Computed values

Crystal  Symmetry  Case  Method  Atomic volume [Å³/atom]
K3NbO8  I-42m  under biaxial strain of +2.4% in the (100) plane  MACE-MPA-0 (machine-learned potential)  16.8